Simulation summary

* Y3Si2N3O4 (space group I-4m2, tetragonal): HISS+SOC calculated E_gap 3.4 eV
* zinc-blende InSb (space group F-43m), at 3 GPa: B1WC calculated E_gap 0.7 eV; vs lab value: InSb (sphalerite, F-43m) at ambient pressure: band gap = 0.17 eV (300 K, direct)
* AsGaO2S (space group P4mm, tetragonal): MGGAC calculated E_gap 1.5 eV
* Mg3NF3 (space group Pm-3m, cubic): HSE12 calculated E_gap 5.9 eV
* PtAu3 (space group Pmmm, orthorhombic): DFT-PBEsol calculated E_gap 0.0 eV
* Zr2AgAl3 (space group R-3m): GAM calculated E_gap 0.0 eV
* K3MgZnBiO6 (space group C2, monoclinic): DFT (LDA) calculated E_gap 1.6 eV
* MgZnO2 (space group Cmmm, orthorhombic), (001)-plane biaxial strain: -0.5%: revPBE0 calculated E_gap 4.5 eV; vs lab value: Mg0.5Zn0.5O (alloy): band gap = 4.5 eV (film, metastable solid solution)
* Mn5SbTe2 (space group I4/mmm, tetragonal): hybrid DFT (HSE06) calculated E_gap 0.0 eV
* CaHgO2 (space group R-3m), +1.5% uniaxial strain along [11-20]: DFT (LDA) calculated E_gap 2.2 eV
* Hf2ZrGeO8 (space group C222, orthorhombic): GW (G0W0@PBEsol) calculated E_gap 5.7 eV
* ScGaN2 (space group R-3m), at 7.5 GPa: hybrid DFT (HSE06) calculated E_gap 2.6 eV